Computed values

Within SCAN+rVV10, the (100) face of ScInN2 [Pmma, No. 51] (11.3 Å film) (remark: doubtful: it includes the strain energy of another functional's geometry) is found to have a surface formation energy of 2.4 J/m^2.

The (010) face of TlHfS2Cl [P2_1/m, No. 11] (12.8 Å film) was studied in MS1 (remark: doubtful: it includes the strain energy of another functional's geometry), where its surface formation energy equals 0.3 J/m^2.

Within SevenNet-0 (machine-learned potential), the (100) face of ZrWGe [Pnma, No. 62] (14.0 Å film) is found to have a surface formation energy of 2.5 J/m^2.

The (10-10) surface of Sc4Pd2CuIn [R-3m] (5.4 Å film) was studied in hybrid DFT (HSE06) (remark: doubtful: it includes the strain energy of another functional's geometry), where its surface formation energy equals 1.4 J/m^2.

Within HSE12, the (100) face of Sr2PtZn [P2_1/m, No. 11] (11.5 Å film) (remark: doubtful: it includes the strain energy of another functional's geometry) is found to have a surface formation energy of 0.5 J/m^2.

Within DFT (LDA), the (010) face of SrAgBiSe3 [P2_1/m, No. 11] (6.3 Å film) (remark: doubtful: it includes the strain energy of another functional's geometry) is found to have a surface formation energy of 0.7 J/m^2.

The (100) face of KLiZnTe2 [I-4m2, No. 119] (17.3 Å film) was studied in r²SCAN+D3(BJ)-ATM, where its surface formation energy equals 0.5 J/m^2.

The (110) surface of MnFe3Ni [I4mm] (9.8 Å film) was studied in DFT (r2SCAN), where its surface formation energy equals 2.0 J/m^2.

The (10-10) surface of TiNi3Zn2 [P-3m1] (10.6 Å film) was studied in BEEF-vdW (remark: doubtful: it includes the strain energy of another functional's geometry), where its surface formation energy equals 1.9 J/m^2.

The (11-20) surface of YZrB4 [P6/mmm] (6.4 Å film) was studied in hybrid DFT (HSE06) (remark: doubtful: it includes the strain energy of another functional's geometry), where its surface formation energy equals 3.1 J/m^2.

The (010) surface of YScMn2CSi2 [Cm] (9.2 Å film) was studied in optB88-vdW (remark: doubtful: it includes the strain energy of another functional's geometry), where its surface formation energy equals 2.3 J/m^2.

Within DFT (r2SCAN), the (11-20) surface of NaBeSb [P63/mmc] (8.3 Å film) is found to have a surface formation energy of 0.7 J/m^2.